Computed values

DFT (r2SCAN) predicts that Ga₄IrY (Pmma) has an energy of formation of -0.61 eV per atom.
hybrid DFT (HSE06) gives CrK₂O₆Re (Fm-3m) an energy of formation of -1.84 eV per atom.
DFT (r2SCAN) predicts that AsCaCr (P4/nmm) has a largest atomic moment of 3.62 μB, a magnetisation of 0.00 T, a size of the spin polarisation at Fermi level of 0.0 % and a lead of parallel spins over the best other order of -535 meV per magnetic atom.
r2SCAN+U gives Ag₂Ni₂O₅Ti (Pm) an energy of formation of -1.52 eV per atom.
r2SCAN+rVV10 gives IrS₆Sn₂Tl (R-3) a density of 5.32 g/cm³, an energy above competing phases of -42 meV/atom and a cohesive energy of 4.11 eV/atom.
r2SCAN+rVV10 predicts that C₃₂F₂₁K₇Si₃ (P1) has an energy of formation of -1.56 eV per atom.
DFT (r2SCAN) gives AsBaLiP₆ (R3) an energy of formation of -0.42 eV per atom.
DFT (PBE) gives Mo5As4 (I4/m) a net moment of 0.00 μB per atom.